B2 ScAu / DFT-PBEsol / electronic density of states near the Fermi level (within about 0.2 eV) 0.766 states/eV per atom / average electron speed at the Fermi level 5.172 10⁵ m/s